Simulation summary

| Compound | Symmetry | Method | Result |
|---|---|---|---|
| Pd$_{13}$Te$_{3}$(110) (Fd$\bar{3}$m) deposited on CdZnTe$_{2}$(100) (P$\bar{4}$m2) [zincblende (110)] | - | r2SCAN+rVV10 | shortest distance across the interface 2.43 Å; dipole-induced potential shift at the interface 0.601 eV |
| LaAlO$_{3}$(11$\bar{2}$0) (R$\bar{3}$c) grown on CuGaS$_{2}$(110) (I$\bar{4}$2d) | - | r2SCAN+rVV10 with HSE06 band edges | valence band discontinuity ΔE$_{v}$ (positive if higher in LaAlO$_{3}$) -2.76 eV; conduction band discontinuity ΔE$_{c}$ (positive if higher in LaAlO$_{3}$) 0.302 eV |
| YOBr on PtTe2 | - | r2SCAN+rVV10 | interlayer binding energy per unit area 11.5 meV/Å^2; interlayer distance d 3.75 Å; interface dipole (ID) -0.115 eV |
| HfSi2O6 | C2/c | r2SCAN+rVV10 | work of adhesion to Ni(111) (r2SCAN+rVV10) 1.08 J m-2; interface energy with Ni(111) (r2SCAN+rVV10) 2.57 J m-2; r2SCAN+rVV10 wetting ratio with Ni(111) 0.22 |